Computed values

AgCu$_{3}$S$_{8}$Si$_{2}$Zn$_{2}$ (P1) was studied in HSE12s (remark: doubtful: it includes the strain energy of another functional's geometry), where its Cu$_{2}$ZnSiS$_{4}$–Ag$_{2}$ZnSiS$_{4}$ mixing energy (Pmn21 endmembers as reference) equals 8.061 meV/atom.
Within HSE, AgCuS$_{4}$SiZn (Pc) is found to have a Cu$_{2}$ZnSiS$_{4}$–Ag$_{2}$ZnSiS$_{4}$ mixing energy (Pmn21 endmembers as reference) of 7.844 meV/atom.